At the DFT (PBEsol) level, KRbAu2 [P4/mmm] shows a volume of 30.7 Å³/atom.
At the WC level, BaSrSn2S4 [P2/m] (on the lattice of BaSrSn2Se4) shows a calculated smallest direct gap of 1.223 eV.
According to r2SCAN+D3(BJ), Ga7AlAs7Sb [R3m] has a formation energy of -0.42 eV/atom.
At the BLYP level, K2Pb2Se3 [C2/m] shows a volume of 40.9 Å³/atom.
At the HSE06 hybrid DFT level, ordered MgS0.25Te0.75 [R3m] shows a formation energy of -1.12 eV/atom.
According to r2SCAN meta-GGA, Ba2TlTaO6 [Fm-3m] has a lowest optical phonon at the zone centre (negative if imaginary) of -91.97 cm⁻¹.
According to DFT (PBEsol), AuCd-type NbPt has a resistivity at 300 K of 14.9 μΩ cm.
According to r2SCAN meta-GGA, TiFeCuIn [F-43m] (remark: not the ground state; doubtful) has a density of states within about 0.2 eV of the Fermi level of 0.502 states/eV per atom, a mean Fermi velocity of 4.190 10⁵ m/s, a spin polarisation near the Fermi level of 2.94 % and a largest spin moment on one atom of 2.487 μB.
At the r2SCAN meta-GGA level, SrCaMgAsSb [Cmc2_1] shows a volume of 29.6 Å³/atom.
At the SevenNet-0+D3(BJ) (machine-learned potential) level, TiSnPtS6 [R3] (ε_biax = +2.4% in the (0001) plane, all other strains zero) (remark: doubtful: it relaxed to a cell whose proportions differ from the given one's by over 8%) shows a lowest optical phonon at the zone centre (negative if imaginary) of 56.24 cm⁻¹.
At the r2SCAN+rVV10 level, CrNi2Pd [P4/mmm] shows a magnetic moment of 0.56 μB/atom.
According to DFT (PBEsol), HfSe [P6_3/mmc] has a volume of 18.7 Å³/atom.
At the MS2 level, FeIr2Al3 [P4/mmm] shows a magnetic moment of 0.00 μB/atom.
At the HSE06 hybrid DFT level, RbLiCu2Br4 [I222] shows a calculated smallest direct gap of 4.293 eV.
According to HSE06 hybrid DFT, Ta5Ru [C2/m] has a bulk modulus of 230 GPa.
At the DFT (PBEsol) level, BeCu2SiS4 [I-42m] (+2% (100) biaxial strain) shows a static dielectric constant of 9.5.
At the DFT (PBEsol) level, InGa2AsSb2 [P3m1] shows a density of states within about 0.2 eV of the Fermi level of 0.081 states/eV per atom.
According to r2SCAN+D3(BJ), YTeBr [Pmmn] (+2% (001) biaxial strain) has a volume of 35.9 Å³/atom.
According to DFT-LDA, Sc2S3 [C2/m] (-2.25% uniaxial strain along [010], other dimensions held) has an energy relative to the unstrained cell of 4.862 meV/atom and a uniaxial stress, positive in tension of -3.558 GPa.
At the DFT (PBEsol) level, TaNbNi2 [P4/mmm] shows a bulk modulus of 217 GPa.
At the DFT (PBEsol) level, Fe6BGe2 [P-62m] shows a density of states within about 0.4 eV of the Fermi level of 0.670 states/eV per atom, a spin polarisation near the Fermi level of -44.38 %, a shear modulus (Hill average) of 88.84 GPa, a Young's modulus (Hill average) of 232.0 GPa, an elastic constant C11 of 318.2 GPa and an elastic constant C12 of 169.2 GPa.
At the r2SCAN meta-GGA level, LaEu3Po4 [Pm-3m] shows an energy of mixing from EuPo and LaPo in the Fm-3m structure of 7.158 meV/atom, a Poisson's ratio (Hill average) of 0.249, a longitudinal speed of sound in a polycrystal of 2.915 km/s, a transverse speed of sound in a polycrystal of 1.686 km/s and an elastic Debye temperature of 166.6 K.
At the r2SCAN meta-GGA level, TiSn2 [I4/mmm] shows a volume of 21.0 Å³/atom.
According to PET-MAD-S 1.6 (machine-learned potential), AuAl2S3I [Cm] has a formation energy of -0.89 eV/atom.
According to BEEF-vdW, Al3PO7 [R3m] has an electron effective mass of 0.44 m_e.
At the r2SCAN+D3(BJ) level, InBiS3 [Cmc2_1] shows a density of 5.558 g/cm³, a mean distance to the nearest neighbour of 2.605 Å, a lattice constant a of 3.807 Å, a lattice constant b of 19.23 Å, a lattice constant c of 6.855 Å and a mean distance from the Bi site to its 3 nearest neighbours of 2.674 Å.
According to r2SCAN meta-GGA, CaZn4Te5 [I-4m2] has a calculated smallest direct gap of 1.708 eV.
According to DFT-LDA, SrRhGa [P4/nmm] (+1.5% biaxial strain in the (001) plane) has a calculated band gap of 0.00 eV.
According to PET-OMAD-S (machine-learned potential), Cd3HgS2Te2 [R3m] has a formation energy of -0.38 eV/atom.
At the GFN1-xTB (tight binding) level, InGaAl4P6 [P3m1] (-1% (0001) biaxial strain) shows a volume of 22.0 Å³/atom.
According to r2SCAN meta-GGA, half-Heusler LiAlSn has a density of 3.863 g/cm³, a mean distance to the nearest neighbour of 2.772 Å, a lattice constant a of 6.402 Å and a mean distance from the Sn site to its 8 nearest neighbours of 2.772 Å.
According to SOGGA, Pb5Si3 [P-43m] has a bulk modulus of 43 GPa.